Mn2Pr2O3Se2 (I4/mmm, no. 139) by r²SCAN => mean Bader charge (Pr) 2.12 e, mean Bader charge (Mn) 1.26 e, mean Bader charge (O) -1.39 e, mean Bader charge (Se) -1.30 e
NpHo6O12 (R-3, no. 148) by r²SCAN => electron density of states mass 24 m_e, effective density of conduction states at 300 K 3e+21 per cm³, distance to the next conduction band of its spin 0.00 eV, distance to the conduction bottom of the other spin 0.08 eV, hole density of states mass 17 m_e, effective density of valence states at 300 K 1.8e+21 per cm³